Computed values

Calculations on 2H-MoTe2 (P63/mmc) with Ge on 2.08% of the Te sites (5.4×10²⁰ cm⁻³) (bulk layered crystal, periodic array of neutral dopants, at the undoped r2SCAN+rVV10 lattice, no spin-orbit coupling) with TASK on r2SCAN+rVV10 geometries (remark: not checked against measurements; one dopant per cell can't show mixed charge states) yield a ratio of free-carrier concentration in the host bands to dopant concentration of 0.00.
Calculations on GaN (P63mc) with Hg on 6.25% of the Ga sites (2.7×10²¹ cm⁻³) (periodic array of neutral dopants, at the undoped r2SCAN lattice, no spin-orbit coupling) with LAK on r2SCAN geometries (remark: not checked against measurements; one dopant per cell can't show mixed charge states) yield a ratio of free-carrier concentration in the host bands to dopant concentration of 0.00.
With TASK on r2SCAN+rVV10 geometries, we obtain for 2H-phase MoS2 (P63/mmc) with 1.56% Cl-for-S substitution (dopant concentration 5.8×10²⁰ cm⁻³) (layered bulk, q = 0 dopants in a periodic supercell, cell fixed at the host r2SCAN+rVV10 lattice, dopant site m, spin-orbit coupling not included) (remark: not checked against measurements; another form is close in energy, and other methods may prefer it; one dopant per cell can't show mixed charge states) a ratio of free-carrier concentration in the host bands to dopant concentration of 0.00.
With r2SCAN, we obtain for InGaZnO4 (R3m) with Mn on 11.1% of the In sites (1.4×10²¹ cm⁻³) (crystal with Ga and Zn in separate layers, periodic array of neutral dopants, at the undoped r2SCAN lattice, no spin-orbit coupling) (remark: not checked against measurements; one dopant per cell can't show mixed charge states) a ratio of free-carrier concentration in the host bands to dopant concentration of 0.00.
With LAK on r2SCAN+rVV10 geometries, we obtain for 2H-phase MoS2 (P63/mmc) with 1% Se-for-S substitution (dopant concentration 3.7×10²⁰ cm⁻³) (layered bulk, periodic dopants (q = 0), undoped r2SCAN+rVV10 cell, w/o SOC) (remark: not checked against measurements) a ratio of free-carrier concentration in the host bands to dopant concentration of 0.00.